Simulation summary

CsFeUN$_3$ (P2$_1$/m)
functional: r2SCAN
Fe–N nearest-neighbor distance: 1.92 Å
U–N nearest-neighbor distance: 2.23 Å
Cs–N nearest-neighbor distance: 3.28 Å